## HgWO4 (C2/c), at 300 K
DFT-r2SCAN results
lattice thermal conductivity (a): 4.4 W/(m K)
lattice thermal conductivity (b): 1.6 W/(m K)
lattice thermal conductivity (c): 3.7 W/(m K)